Simulation summary

| crystal | space group | method | spectral reflectance R(λ) at 450 nm [%] | spectral reflectance R(λ) at 550 nm [%] | spectral reflectance R(λ) at 633 nm [%] | spectral reflectance R(λ) at 650 nm [%] |
|---|---|---|---|---|---|---|
| CuInS₂ | P3m1 | DFT (r2SCAN) | 29 | 29 | 26 | 26 |
| Ta₂WSe₆ | C2/m | r²SCAN+rVV10 | 35 | 40 | 35 | 35 |
| Ta₃W | Cmcm | DFT (r2SCAN) | 47 | 45 | 47 | 49 |
| Ca₂CuAl₃ | P6₃/mmc | DFT (r2SCAN) | 61 | 58 | 54 | 54 |